According to r²SCAN, the (10-10) face of Cu3SrSi2 (P63/mmc) (10.4 Å film) has a mean nearest-neighbour (NN) spacing of 2.485 Å, a film thickness (nucleus to nucleus) of 10.07 Å and a minimum interatomic distance of 2.239 Å.